Simulation summary

* VCu3Ba2S6 in #15: r2SCAN effective mass of electrons at an angle of 3° to the normal of the (100) plane 3.7 mₑ, electron m* (∥ b) 4.2 mₑ, electron effective mass me* at 3° from c 6.3 mₑ
* Ga4Sc2Y in #71: r2SCAN elastic stiffness constant C11 117 GPa, elastic stiffness constant C12 49.8 GPa, elastic stiffness constant C13 43.6 GPa, elastic stiffness constant C22 172 GPa, elastic stiffness constant C23 41.6 GPa, elastic stiffness constant C33 192 GPa
* WCo in P63/mmc: r2SCAN E_f 0.14 eV per atom
* Pm2CeCs2Se6 in #12: r²SCAN+rVV10 electron DOS effective mass 32 mₑ, electron effective density of states (Nc) at room temperature 4.4e+21 cm^-3, energy offset of the second conduction band from the first 0.16 eV, hole effective mass 1.6 mₑ, hole DOS effective mass 4.5 mₑ, effective density of states for holes at room temperature 2.4e+20 cm^-3